Relaxed structures from a DFT study of interstitial H near the interface of Al2O3 on cation-terminated In0.5Ga0.5As(001)

They can include metastable forms and reference structures, such as a clean host or a free molecule. Learned potentials proposed many of the starting structures, and made any amorphous part.

A periodic cell (Al58As48Ga28H3In28O98, charge -1), relaxed in r2SCAN:
263
Lattice="11.849 0 0 0 11.7451 0 0.4268 0.5867 31.418" pbc="T T T"
In 6.545 5.629 0.03
In 0.464 0.122 0.061
Ga 9.114 3.141 0.106
O 7.889 10.609 0.126
Ga 2.672 3.315 0.242
In 11.45 6.615 0.273
In 6.148 0.08 0.453
Ga 8.989 9.289 0.843
Ga 2.922 9.189 0.869
As 4.398 4.75 1.514
As 7.665 1.825 1.661
As 10.276 4.725 1.66
As 7.552 7.481 1.742
As 1.692 1.676 1.825
As 1.565 7.48 1.831
As 10.56 10.791 1.885
As 4.443 10.649 2.007
In 0.07 3.234 3.122
In 5.942 3.285 3.082
Ga 9.039 0.38 3.227
Ga 3.129 6.097 3.188
Ga 8.905 6.092 3.241
In 6.021 8.98 3.281
In 0.099 9.129 3.318
Ga 3.025 0.366 3.395
As 1.715 4.651 4.626
As 7.656 10.556 4.62
As 4.482 1.813 4.715
As 10.33 1.855 4.709
As 7.545 4.648 4.687
As 4.356 7.61 4.725
As 10.316 7.587 4.672
As 1.706 10.564 4.787
In 6.059 0.261 6.133
In 0.122 6.142 6.111
Ga 8.978 9.091 6.13
In 11.911 0.328 6.163
Ga 3.062 3.234 6.155
Ga 8.946 3.247 6.181
In 6.003 6.158 6.166
Ga 3.047 9.099 6.226
As 7.613 1.75 7.632
As 1.693 1.775 7.62
As 4.409 4.693 7.626
As 10.355 4.701 7.604
As 1.669 7.618 7.634
As 7.605 7.649 7.611
As 4.44 10.575 7.629
As 10.325 10.564 7.601
Ga 3.055 0.298 9.082
Ga 8.98 0.281 9.091
In 6.013 3.231 9.099
In 11.933 3.226 9.106
Ga 3.051 6.155 9.08
Ga 9.001 6.18 9.058
In 6.006 9.097 9.116
In 11.902 9.092 9.089
As 1.683 4.72 10.547
As 7.649 4.714 10.519
As 1.662 10.572 10.519
As 10.35 1.735 10.565
As 4.408 1.771 10.552
As 4.415 7.587 10.553
As 10.338 7.607 10.572
As 7.615 10.569 10.552
In 6.056 0.344 12.015
Ga 3.045 3.259 12.005
Ga 8.999 3.251 12.009
In 6.08 6.17 12.033
Ga 2.993 9.053 11.953
Ga 8.946 9.071 12.02
In 11.942 0.266 12.063
In 11.963 6.162 12.07
As 4.381 10.546 13.299
As 1.65 1.84 13.475
As 7.634 1.835 13.487
As 4.487 4.67 13.453
As 10.359 4.691 13.517
As 7.624 7.636 13.549
As 1.651 7.682 13.543
As 10.31 10.509 13.472
Ga 3.055 12.006 14.733
Ga 8.98 0.293 14.889
Ga 3.173 6.215 14.856
In 5.97 9.22 14.869
In 6.017 3.233 15.06
In 11.833 3.18 15.082
Ga 9.066 6.177 15.051
In 11.715 8.972 15.086
As 1.995 4.493 16.224
As 1.556 10.702 16.178
As 4.575 1.376 16.296
As 7.476 10.763 16.326
As 4.476 7.703 16.359
As 10.361 1.541 16.526
As 7.758 4.589 16.471
As 10.404 7.41 16.727
Ga 8.726 9.03 17.476
Ga 2.814 9.105 17.46
Ga 3.124 2.72 17.609
In 6.316 6.344 17.743
H 4.943 5.052 17.845
Ga 8.868 2.826 17.988
In 0.447 0.427 18.052
O 1.517 7.893 18.163
In 1.583 5.85 18.283
O 7.313 8.112 18.349
In 6.084 12.075 18.326
O 1.597 2.122 18.588
O 7.836 1.497 18.927
O 4.21 3.203 19.023
H 9.637 3.671 19.033
O 2.689 9.987 19.12
O 8.7 10.109 19.141
O 4.325 0.644 19.633
Al 4.68 4.824 19.569
O 3.335 6.004 19.554
Al 1.186 8.67 19.704
Al 7.17 9.235 19.717
O 5.666 10.177 19.653
O 0.801 4.651 19.812
O 11.397 9.317 19.823
O 6.098 5.904 19.857
O 11.638 11.751 19.965
Al 1.184 2.951 20.099
Al 10.146 10.648 20.112
Al 3.972 10.724 20.129
Al 4.36 2.227 20.591
O 12.048 7.157 20.645
Al 8.026 1.501 20.748
O 11.486 2.517 20.818
O 6.277 2.202 20.904
O 2.415 8.339 20.98
O 9.586 0.527 21.118
Al 3.195 6.815 21.077
O 2.6 2.905 21.152
O 7.227 8.234 21.216
O 4.778 4.075 21.303
Al 0.528 5.593 21.264
Al 6.249 6.724 21.4
Al 11.005 8.429 21.411
O 8.579 3.125 21.489
O 9.6 9.654 21.508
Al 11.428 0.85 21.619
O 3.219 10.647 21.83
Al 10.312 3.322 21.92
Al 6.674 3.72 21.888
O 7.36 11.932 21.916
O 2.198 5.673 22.035
O 4.62 6.956 22.062
O 4.32 1.233 22.2
O 10.985 4.966 22.177
O 1.249 0.922 22.401
Al 3.135 4.087 22.428
O 6.972 5.443 22.392
O 9.905 7.44 22.481
Al 8.486 8.602 22.52
O 0.388 9.161 22.518
Al 2.21 9.276 22.483
Al 6.007 1.106 22.596
Al 8.996 11.486 22.794
Al 2.89 12.134 22.826
O 10.871 11.502 23.08
O 11.026 2.386 23.257
O 6.531 2.722 23.351
Al 10.32 6.053 23.467
O 1.635 3.769 23.616
O 4.209 4.753 23.704
O 2.899 8.114 23.669
O 8.535 9.992 23.717
Al 1.052 2.091 23.78
Al 3.829 6.565 23.83
Al 11.858 10.299 23.843
O 8.845 1.185 23.938
O 7.615 7.696 23.854
Al 7.344 5.985 24.053
O 1.835 10.367 24.114
O 9.013 5.19 24.25
O 6.186 0.481 24.376
O 2.813 1.317 24.363
O 11.787 6.38 24.43
Al 7.346 1.803 24.588
Al 1.212 5.115 24.732
O 5.281 6.802 24.793
Al 10.332 1.674 24.87
Al 8.179 8.948 25.122
Al 2.425 9.004 25.124
O 12.11 1.452 25.223
O 11.051 9.57 25.234
Al 5.082 4.686 25.255
O 6.85 4.803 25.268
O 2.661 5.937 25.271
O 6.359 9.55 25.419
O 9.493 7.581 25.569
Al 8.576 4.139 25.717
Al 11.426 7.784 25.705
O 10.258 3.349 25.791
Al 6.093 11.242 25.845
Al 3.717 1.485 25.876
Al 5.407 8.164 25.926
O 4.66 3.046 25.975
O 7.846 2.524 26.07
O 1.265 8.319 26.232
O 9.768 0.496 26.262
O 1.053 4.313 26.318
O 3.744 8.773 26.252
O 4.591 11.822 26.541
O 8.607 9.704 26.716
Al 10.303 10.51 26.696
Al 0.763 1.054 26.83
O 4.561 5.365 26.934
Al 2.645 5.107 27.026
O 11.165 6.569 27.049
O 2.416 1.5 27.121
Al 11.439 3.664 27.091
Al 9.402 6.653 27.063
O 6.593 7.478 27.107
O 12.119 11.18 27.065
O 6.964 12.051 27.208
O 8.761 5.038 27.266
Al 8.48 1.271 27.353
Al 2.617 8.098 27.616
Al 4.883 3.667 27.743
O 11.575 2.068 27.871
O 1.942 6.451 27.997
Al 5.623 6.331 28.148
Al 7.648 8.833 28.051
O 3.124 3.811 28.216
O 10.839 9.453 28.212
Al 12.128 6.204 28.448
O 4.184 7.562 28.43
Al 5.432 12.111 28.351
O 4.934 2.096 28.479
O 8.839 2.655 28.54
O 6.301 4.609 28.489
O 8.886 7.459 28.479
O 6.079 9.711 28.468
Al 12.223 10.423 28.623
Al 8.046 4.212 28.726
O 11.761 4.495 28.691
O 1.969 9.527 28.705
Al 3.099 1.957 28.756
O 9.249 12.039 28.808
O 3.727 11.902 29.145
Al 10.558 1.421 29.219
Al 10.013 8.476 29.464
Al 5.209 8.566 29.451
O 8.456 9.497 29.537
O 11.452 7.184 29.68
O 11.753 11.778 29.723
O 6.201 7.113 29.765
Al 3.036 10.479 29.771
Al 8.084 11.157 29.783
O 6.533 12.035 29.831
O 1.738 2.133 29.92
Al 0.652 3.536 30.019
O 8.349 4.747 30.439
O 10.906 2.678 30.572
O 4.19 9.387 30.598
H 4.144 3.26 30.692
O 1.501 4.655 31.066
O 10.482 8.821 31.183
O 2.148 10.792 31.255

A periodic cell (Al58As48Ga28H3In28O98, charge -1), relaxed in r2SCAN:
263
Lattice="11.849 0 0 0 11.7451 0 0.4268 0.5867 31.418" pbc="T T T"
In 6.534 5.653 0.019
In 0.482 0.128 0.071
Ga 9.106 3.156 0.098
O 7.892 10.616 0.141
Ga 2.684 3.329 0.247
In 11.444 6.621 0.275
In 6.145 0.083 0.468
Ga 2.92 9.182 0.857
Ga 8.989 9.294 0.858
As 4.405 4.758 1.512
As 7.669 1.832 1.657
As 10.275 4.726 1.658
As 7.55 7.484 1.743
As 1.705 1.682 1.826
As 1.566 7.479 1.827
As 10.57 10.795 1.884
As 4.438 10.639 2.004
In 0.071 3.232 3.123
In 5.946 3.288 3.081
Ga 9.044 0.383 3.225
Ga 3.128 6.094 3.189
Ga 8.904 6.091 3.243
In 6.019 8.977 3.288
In 0.104 9.13 3.319
Ga 3.027 0.359 3.399
As 1.719 4.644 4.625
As 7.663 10.554 4.614
As 4.489 1.808 4.71
As 10.336 1.849 4.711
As 7.547 4.645 4.69
As 4.36 7.597 4.727
As 10.32 7.585 4.666
As 1.71 10.556 4.792
In 6.064 0.254 6.131
In 0.123 6.136 6.106
Ga 8.982 9.087 6.129
In 11.914 0.319 6.172
Ga 3.068 3.224 6.157
Ga 8.951 3.241 6.182
In 6.002 6.145 6.18
Ga 3.051 9.082 6.228
As 7.62 1.738 7.628
As 1.702 1.764 7.62
As 4.414 4.671 7.639
As 10.358 4.698 7.599
As 1.677 7.595 7.634
As 7.612 7.643 7.608
As 4.45 10.558 7.619
As 10.33 10.551 7.608
Ga 3.066 0.273 9.076
Ga 8.984 0.275 9.097
In 6.026 3.206 9.111
In 11.941 3.226 9.097
Ga 3.049 6.128 9.097
Ga 9 6.171 9.06
In 6.012 9.084 9.118
In 11.913 9.071 9.089
As 7.649 4.708 10.525
As 1.676 10.55 10.512
As 4.429 1.723 10.552
As 10.351 1.748 10.552
As 1.685 4.69 10.57
As 4.422 7.572 10.55
As 10.352 7.585 10.573
As 7.617 10.556 10.557
In 11.95 0.268 12.022
Ga 3.058 3.195 12.002
Ga 9.013 3.261 12.016
In 6.054 6.135 12.046
Ga 2.999 9.027 11.959
Ga 8.962 9.06 12.008
In 6.059 0.303 12.055
In 11.954 6.136 12.099
As 4.392 10.487 13.344
As 10.311 10.539 13.428
As 1.689 1.754 13.468
As 7.646 1.84 13.481
As 4.451 4.63 13.454
As 1.681 7.643 13.545
As 7.643 7.6 13.526
As 10.387 4.639 13.569
Ga 3.074 11.949 14.799
Ga 9.004 0.308 14.878
Ga 3.062 6.056 14.914
In 5.968 9.112 14.886
In 5.986 3.199 15.032
Ga 9.065 6.17 15.037
In 11.781 9.041 14.993
In 12.009 3.18 15.096
As 7.402 10.815 16.246
As 4.507 1.455 16.341
As 1.643 10.576 16.257
As 4.485 7.52 16.351
As 10.431 1.531 16.505
As 7.727 4.55 16.494
As 1.772 4.718 16.501
As 10.376 7.58 16.63
Ga 8.729 9.181 17.389
Ga 3.045 2.913 17.57
Ga 2.897 8.937 17.571
In 6.476 6.465 17.706
In 0.523 0.386 18.047
Ga 8.849 2.724 17.967
In 11.324 5.161 18.088
In 6.072 0.356 18.266
O 1.728 7.638 18.261
O 7.387 8.196 18.348
O 1.639 2.096 18.607
O 7.819 1.427 18.927
O 4.292 3.392 18.925
H 2.755 6.534 18.85
O 3.203 10 18.983
H 9.54 3.564 19.083
O 8.777 10.179 19.072
O 3.417 6.16 19.538
O 4.396 0.754 19.641
Al 4.629 4.867 19.749
O 6.071 5.892 19.746
Al 0.928 8.235 19.658
Al 7.293 9.317 19.726
O 5.891 10.366 19.748
O 0.871 4.613 19.847
O 11.331 9.2 19.794
O 11.702 11.663 19.975
Al 1.223 2.93 20.105
Al 10.185 10.627 20.084
Al 4.155 10.811 20.14
Al 4.42 2.293 20.574
Al 8.046 1.487 20.726
O 11.888 7.048 20.703
O 11.515 2.471 20.825
O 6.324 2.297 20.909
O 2.254 8.37 20.892
O 9.614 0.52 21.091
O 2.656 2.902 21.137
Al 3.158 6.934 21.113
O 7.252 8.228 21.176
O 4.747 4.117 21.347
Al 0.556 5.515 21.274
Al 6.267 6.735 21.322
Al 10.936 8.418 21.448
O 8.632 3.119 21.509
O 9.556 9.655 21.478
Al 11.47 0.799 21.581
O 3.262 10.665 21.801
Al 10.365 3.288 21.938
Al 6.852 3.718 21.921
O 7.386 11.989 21.939
O 2.23 5.699 22.016
O 4.644 6.98 21.989
O 4.365 1.27 22.2
O 10.994 4.938 22.202
O 6.998 5.475 22.343
O 1.275 0.927 22.39
Al 3.14 4.093 22.437
Al 2.155 9.33 22.397
O 9.856 7.441 22.508
Al 8.455 8.618 22.528
O 0.333 9.15 22.521
Al 6.036 1.15 22.623
Al 9.018 11.513 22.788
Al 2.928 12.16 22.794
O 10.888 11.503 23.052
O 11.061 2.402 23.296
O 6.587 2.754 23.378
Al 10.307 6.043 23.46
O 1.643 3.781 23.596
O 2.883 8.116 23.561
O 4.208 4.77 23.713
O 8.545 10.016 23.709
Al 1.062 2.088 23.779
Al 3.821 6.574 23.829
Al 11.846 10.3 23.844
O 7.595 7.734 23.859
O 8.883 1.198 23.952
Al 7.303 6.026 24.045
O 1.823 10.362 24.064
O 8.983 5.211 24.241
O 6.205 0.51 24.39
O 2.83 1.319 24.352
O 11.772 6.385 24.422
Al 7.386 1.806 24.61
Al 1.205 5.13 24.721
O 5.296 6.842 24.743
Al 10.353 1.707 24.898
Al 2.421 8.985 25.045
Al 8.188 8.977 25.123
O 12.131 1.461 25.235
Al 5.086 4.655 25.247
O 2.646 5.978 25.243
O 11.039 9.593 25.24
O 6.838 4.826 25.257
O 6.371 9.583 25.414
O 9.487 7.604 25.568
Al 8.573 4.171 25.715
Al 11.416 7.8 25.693
O 10.268 3.386 25.799
Al 3.721 1.48 25.877
Al 5.418 8.19 25.895
Al 6.106 11.266 25.858
O 4.666 3.038 25.973
O 7.861 2.554 26.08
O 1.265 8.332 26.181
O 3.74 8.777 26.179
O 9.777 0.528 26.283
O 1.067 4.327 26.306
O 4.599 11.829 26.549
O 8.611 9.735 26.716
Al 10.306 10.535 26.705
Al 0.773 1.067 26.844
O 4.556 5.375 26.898
Al 2.647 5.128 27.017
O 11.164 6.591 27.045
O 2.426 1.511 27.125
Al 11.454 3.686 27.096
Al 9.398 6.679 27.063
O 6.6 7.498 27.079
O 12.121 11.195 27.068
O 6.973 12.082 27.216
O 8.748 5.069 27.262
Al 8.488 1.304 27.376
Al 2.618 8.125 27.566
Al 4.882 3.679 27.741
O 11.583 2.089 27.874
O 1.943 6.481 27.97
Al 7.648 8.862 28.046
Al 5.624 6.352 28.116
O 3.128 3.833 28.209
O 10.84 9.472 28.215
Al 12.134 6.232 28.443
O 4.189 7.59 28.374
O 6.073 9.732 28.448
Al 5.44 12.125 28.363
O 4.939 2.113 28.484
O 8.825 2.689 28.546
O 6.292 4.634 28.47
O 8.881 7.485 28.478
Al 12.232 10.433 28.622
Al 8.037 4.241 28.723
O 11.781 4.519 28.687
O 1.98 9.543 28.673
Al 3.106 1.972 28.763
O 9.26 12.072 28.83
Al 10.589 1.428 29.233
O 3.733 11.917 29.151
Al 5.203 8.58 29.423
Al 10.01 8.496 29.467
O 8.454 9.524 29.53
O 6.19 7.127 29.74
O 11.456 7.206 29.677
O 11.773 11.788 29.723
Al 3.039 10.487 29.758
Al 8.096 11.183 29.8
O 6.538 12.046 29.84
O 1.74 2.148 29.915
Al 0.661 3.556 30.024
O 8.341 4.773 30.434
O 10.913 2.699 30.568
O 4.186 9.386 30.579
H 4.14 3.264 30.685
O 1.514 4.672 31.068
O 10.474 8.829 31.185
O 2.145 10.786 31.24

A periodic cell (Al58As48Ga28H3In28O98, net moment 1 μB), relaxed in r2SCAN:
263
Lattice="11.849 0 0 0 11.7451 0 0.4268 0.5867 31.418" pbc="T T T"
In 6.548 5.623 0.023
In 0.464 0.121 0.051
Ga 9.117 3.139 0.105
O 7.893 10.608 0.126
Ga 2.669 3.311 0.233
In 11.458 6.609 0.268
In 6.151 0.077 0.45
Ga 8.993 9.287 0.836
Ga 2.924 9.186 0.865
As 4.402 4.745 1.511
As 7.669 1.819 1.66
As 10.282 4.721 1.659
As 7.559 7.475 1.736
As 1.698 1.669 1.821
As 1.571 7.475 1.83
As 10.565 10.789 1.881
As 4.447 10.644 2.004
In 0.076 3.228 3.112
In 5.946 3.28 3.072
Ga 9.043 0.376 3.221
Ga 3.136 6.092 3.182
Ga 8.911 6.087 3.235
In 6.027 8.973 3.269
In 0.104 9.126 3.307
Ga 3.03 0.36 3.389
As 1.721 4.644 4.621
As 7.661 10.548 4.615
As 4.487 1.81 4.71
As 10.336 1.852 4.705
As 7.551 4.64 4.683
As 4.363 7.606 4.722
As 10.321 7.584 4.666
As 1.712 10.555 4.783
In 6.065 0.256 6.12
Ga 3.069 3.228 6.148
In 0.129 6.138 6.096
Ga 8.984 9.086 6.122
In 11.917 0.323 6.15
Ga 8.953 3.242 6.175
In 6.01 6.152 6.155
Ga 3.055 9.091 6.219
As 7.618 1.742 7.626
As 1.699 1.767 7.613
As 4.415 4.689 7.621
As 10.362 4.702 7.596
As 1.675 7.608 7.628
As 7.612 7.641 7.605
As 4.446 10.574 7.622
As 10.332 10.561 7.594
Ga 3.062 0.293 9.077
Ga 8.99 0.276 9.084
In 6.021 3.225 9.088
In 11.943 3.225 9.091
Ga 3.057 6.147 9.076
Ga 9.006 6.175 9.052
In 6.015 9.093 9.102
In 11.91 9.087 9.075
As 4.412 1.772 10.547
As 1.688 4.713 10.545
As 7.653 4.708 10.513
As 4.42 7.59 10.541
As 1.665 10.567 10.512
As 7.618 10.567 10.547
As 10.356 1.742 10.552
As 10.344 7.608 10.565
Ga 2.998 9.049 11.947
In 6.065 0.344 12.011
In 11.95 0.272 12.048
Ga 9.009 3.249 12.004
Ga 3.052 3.254 12.008
In 6.084 6.169 12.019
Ga 8.953 9.068 12.016
In 11.968 6.16 12.063
As 4.383 10.549 13.288
As 4.491 4.676 13.447
As 1.654 1.836 13.474
As 7.638 1.84 13.481
As 10.366 4.691 13.513
As 7.622 7.638 13.54
As 1.657 7.678 13.535
As 10.305 10.529 13.456
Ga 3.065 12.003 14.741
Ga 8.983 0.305 14.902
Ga 3.177 6.211 14.867
In 5.963 9.213 14.868
Ga 9.06 6.165 15.044
In 11.831 3.166 15.086
In 6.036 3.254 15.057
In 11.741 9.006 15.059
As 1.99 4.488 16.22
As 1.563 10.711 16.185
As 4.591 1.397 16.283
As 7.437 10.794 16.312
As 4.469 7.707 16.364
As 10.368 1.535 16.541
As 7.765 4.601 16.483
As 10.368 7.487 16.675
Ga 2.805 9.1 17.475
Ga 8.696 9.073 17.503
Ga 3.129 2.713 17.63
H 4.945 5.063 17.849
In 6.318 6.353 17.76
Ga 8.875 2.823 18.003
In 0.462 0.414 18.083
O 1.504 7.883 18.162
In 1.62 5.838 18.296
In 6.073 0.353 18.37
O 7.298 8.135 18.361
O 1.6 2.124 18.594
O 7.836 1.499 18.933
O 4.22 3.21 19.027
H 9.634 3.683 19.041
O 2.686 9.995 19.115
O 8.684 10.136 19.147
O 4.302 0.658 19.627
Al 4.69 4.826 19.586
O 3.351 6.011 19.561
Al 1.151 8.64 19.713
Al 7.159 9.252 19.741
O 5.663 10.206 19.657
O 0.802 4.656 19.811
O 11.374 9.32 19.816
O 6.108 5.907 19.864
O 11.638 11.755 19.985
Al 1.18 2.954 20.108
Al 3.957 10.735 20.133
Al 10.14 10.664 20.127
Al 4.355 2.234 20.606
O 12.032 7.162 20.639
Al 8.022 1.504 20.762
O 11.477 2.526 20.813
O 6.271 2.201 20.903
O 2.404 8.338 20.971
O 9.581 0.532 21.124
Al 3.193 6.82 21.087
O 2.601 2.912 21.153
O 7.216 8.242 21.225
O 4.779 4.076 21.309
Al 0.519 5.598 21.266
Al 6.248 6.726 21.413
Al 10.986 8.434 21.415
O 8.572 3.13 21.492
O 9.583 9.657 21.508
Al 11.42 0.869 21.645
O 3.211 10.645 21.826
Al 10.306 3.329 21.922
Al 6.673 3.719 21.898
O 7.354 11.929 21.918
O 2.189 5.675 22.03
O 4.618 6.957 22.066
O 4.315 1.223 22.2
O 10.977 4.972 22.18
O 1.249 0.928 22.404
Al 3.124 4.093 22.437
O 6.967 5.443 22.401
O 9.896 7.443 22.482
Al 8.477 8.605 22.531
O 0.378 9.164 22.512
Al 2.2 9.274 22.478
Al 6 1.098 22.608
Al 8.989 11.488 22.805
Al 2.883 12.125 22.836
O 10.864 11.5 23.085
O 11.024 2.371 23.242
O 6.523 2.716 23.354
Al 10.311 6.059 23.476
O 1.628 3.774 23.617
O 4.204 4.753 23.708
O 2.893 8.112 23.663
O 8.532 9.993 23.725
Al 1.06 2.092 23.789
Al 3.828 6.567 23.843
Al 11.853 10.297 23.845
O 8.838 1.191 23.939
O 7.612 7.697 23.859
Al 7.33 5.988 24.065
O 1.835 10.369 24.105
O 9.004 5.192 24.252
O 6.182 0.477 24.38
O 2.811 1.319 24.366
O 11.784 6.384 24.428
Al 7.338 1.803 24.598
Al 1.208 5.121 24.736
O 5.289 6.802 24.792
Al 10.329 1.671 24.87
Al 8.178 8.947 25.13
Al 2.424 9.005 25.12
O 12.108 1.455 25.223
O 11.049 9.568 25.235
Al 5.08 4.671 25.257
O 6.845 4.794 25.271
O 2.66 5.942 25.271
O 6.36 9.548 25.423
O 9.492 7.579 25.569
Al 8.575 4.138 25.717
Al 11.426 7.786 25.708
O 10.259 3.348 25.783
Al 3.715 1.479 25.883
Al 5.409 8.163 25.931
Al 6.09 11.237 25.85
O 4.66 3.037 25.977
O 7.846 2.523 26.078
O 1.265 8.321 26.229
O 3.744 8.772 26.246
O 9.766 0.494 26.259
O 1.053 4.313 26.318
O 4.587 11.816 26.545
O 8.608 9.701 26.723
Al 10.302 10.509 26.7
Al 0.758 1.054 26.832
O 4.561 5.359 26.932
Al 2.646 5.106 27.03
O 11.166 6.568 27.048
O 2.412 1.497 27.125
Al 11.437 3.664 27.088
Al 9.403 6.65 27.063
O 6.598 7.473 27.107
O 12.116 11.18 27.064
O 6.96 12.05 27.209
O 8.765 5.032 27.267
Al 8.48 1.264 27.353
Al 2.617 8.098 27.612
Al 4.884 3.663 27.746
O 11.572 2.07 27.871
O 1.943 6.451 27.996
Al 5.626 6.326 28.145
Al 7.652 8.827 28.056
O 3.125 3.809 28.219
O 10.841 9.449 28.213
Al 12.13 6.203 28.446
O 4.187 7.561 28.421
Al 5.43 12.109 28.354
O 4.934 2.093 28.483
O 8.851 2.648 28.546
O 6.304 4.604 28.488
O 8.888 7.454 28.481
O 6.084 9.707 28.471
Al 12.223 10.423 28.623
Al 8.05 4.205 28.725
O 11.76 4.495 28.689
O 1.969 9.526 28.702
Al 3.099 1.954 28.757
O 9.247 12.03 28.803
O 3.726 11.901 29.149
Al 10.545 1.428 29.214
Al 5.209 8.562 29.448
Al 10.017 8.471 29.466
O 8.459 9.489 29.545
O 11.454 7.18 29.681
O 11.749 11.78 29.72
O 6.199 7.108 29.764
Al 3.035 10.475 29.769
Al 8.084 11.15 29.781
O 6.534 12.032 29.832
O 1.741 2.135 29.925
Al 0.651 3.536 30.017
O 8.35 4.741 30.44
O 10.906 2.678 30.574
O 4.188 9.382 30.596
H 4.151 3.266 30.69
O 1.498 4.654 31.068
O 10.491 8.817 31.185
O 2.147 10.788 31.255
